| Compound | Theory | Remark | Film's static dielectric constant along the surface normal |
|---|---|---|---|
| face-centered cubic Au(111) with a tetragonal Zr₃GeO₈(101) overlayer | r²SCAN+rVV10 | this method missed its lab check | 26.4 |
| P63/mmc BN(0001) on monolayer MoSe2 | r²SCAN+rVV10 | this method missed its lab check | 3.25 |